## monoclinic (P21/c) ZrO2 with Ba on 3.12% of the cation sites and W on 3.12% of the cation sites, stress-free, one quasi-random Zr30BaWO64 cell
DFT-r2SCAN results
remark: not checked against measurements
mean optical permittivity: 4.93

## Pca2_1 ZrO2:(Y,Si) with 12.5% Y and 6.25% Si on the cation sublattice and 3.12% charge-compensating V_O on the O sublattice, zero external stress, random alloy modelled by one Zr26Y4Si2O62 SQS
r2SCAN+rVV10 results
remark: not checked against measurements
mean optical permittivity: 4.76

## tetragonal polymorph of HfO2 (P42/nmc) with 9.38% of its cation sites taken by Sc and 9.38% by V, zero external stress, random alloy modelled by one Hf26Sc3V3O64 SQS
DFT-r2SCAN results
remark: not checked against measurements; the tetragonal cell is distorted, and is tetragonal only on average; the cell is held, and may deform if free
mean optical permittivity: 4.92

## polar Pca2₁ ZrO2 with cation-site Sc and anion-site H fractions of 3.12% and 1.56% respectively, zero external stress, random alloy modelled by one Zr31ScO63H SQS
DFT (LDA) results
remark: not checked against measurements
mean optical permittivity: 5.50